{"formula": "RuMnO4", "sg": "Pmmm", "case": "-3% biaxial strain in the (001) plane, other dimensions held", "xc": "DFT (PBEsol)", "density of states within about 0.4 eV of the Fermi level [states/eV per atom]": 0.527, "spin polarisation near the Fermi level [%]": 0.57, "largest spin moment on one atom [μB]": 2.343, "energy relative to the unstrained cell [meV/atom]": 41.35, "mean in-plane stress, positive in tension [GPa]": -23.38}
{"formula": "MnFeNi", "sg": "Cm", "case": "+1.5% axial strain in the [010] direction", "xc": "DFT (PBE)", "density of states within about 0.4 eV of the Fermi level [states/eV per atom]": 1.354, "largest spin moment on one atom [μB]": 1.980, "energy relative to the unstrained cell [meV/atom]": 2.331, "uniaxial stress, positive in tension [GPa]": 4.482}
{"formula": "Fe2GaO4", "sg": "Imma", "xc": "WC", "remark": "doubtful", "density of states within about 0.4 eV of the Fermi level [states/eV per atom]": 0.516, "spin polarisation near the Fermi level [%]": 5.55}
{"formula": "W₃MoGe₂Si₆", "sg": "C2/m", "case": "(100) plane strained biaxially by -3%, remaining dimensions unchanged", "xc": "r2SCAN meta-GGA", "density of states within about 0.4 eV of the Fermi level [states/eV per atom]": 0.112, "energy relative to the unstrained cell [meV/atom]": 47.49, "mean in-plane stress, positive in tension [GPa]": -19.62}
{"formula": "W₃MoSe₂Te₆", "sg": "Pm", "case": "(001) in-plane biaxial strain of -0.5%", "xc": "rVV10", "density of states within about 0.4 eV of the Fermi level [states/eV per atom]": 0.288}
{"formula": "α-Ta₅Si₃", "sg": "I4/mcm", "case": "(001) in-plane biaxial strain of -1%", "xc": "DFT (PBE)", "density of states within about 0.4 eV of the Fermi level [states/eV per atom]": 0.351}
{"formula": "Pb₃HfSn₂S₉", "sg": "Cmmm", "xc": "DFT (PBEsol)", "remark": "doubtful", "density of states within about 0.4 eV of the Fermi level [states/eV per atom]": 0.280}
{"formula": "ZrTi2SnTe8", "sg": "C2/m", "case": "-2.25% uniaxial strain along [010]", "xc": "PBE+D3(BJ)", "density of states within about 0.4 eV of the Fermi level [states/eV per atom]": 0.517, "energy relative to the unstrained cell [meV/atom]": 1.887, "uniaxial stress, positive in tension [GPa]": -0.986}